Simulation summary

rhombohedral Au4InBi [R3], +3% uniaxial strain along [0001]; LDA; uniaxial stress (tension positive): 1.849 GPa
tetragonal TaNiAl2 [I-4m2], +3% uniaxial strain along [110]; LDA (remark: doubtful); uniaxial stress (tension positive): 6.743 GPa
tetragonal BaIn2 [P4/nmm], -3% uniaxial strain along [110]; r2SCAN; uniaxial stress (tension positive): -2.036 GPa
tetragonal SrCo2P2 [I4/mmm], +0.8% uniaxial strain along [001]; PBEsol (remark: doubtful); uniaxial stress (tension positive): 0.290 GPa
tetragonal La2MnCoSi2 [P-4m2], +2.4% uniaxial strain along [110]; PBEsol (remark: doubtful); uniaxial stress (tension positive): 4.265 GPa
LiLaBi2 [P4/nmm], -0.75% uniaxial strain along [110]; PBEsol; uniaxial stress (tension positive): -0.399 GPa
orthorhombic Co2Cu2Al [Imm2], -1.5% uniaxial strain along [100], other dimensions held; PBEsol (remark: doubtful); uniaxial stress (tension positive): -4.442 GPa
hexagonal Cs4SnPI3 [P-6m2], +0.5% uniaxial strain along [0001]; PBE+D3; uniaxial stress (tension positive): 0.221 GPa
tetragonal YNi2B2C [I4/mmm], -2% uniaxial strain along [001]; PBEsol (remark: doubtful); uniaxial stress (tension positive): -3.805 GPa
orthorhombic Ge2Si [Pmn21], -3% uniaxial strain along [001]; LDA; uniaxial stress (tension positive): -2.798 GPa
LaYAl2O6 [R32], +3.6% uniaxial strain along [11-20]; PBEsol; uniaxial stress (tension positive): 9.999 GPa
Li2MnFeO4 [I-4m2], -2% uniaxial strain along [110]; PBE; uniaxial stress (tension positive): -4.590 GPa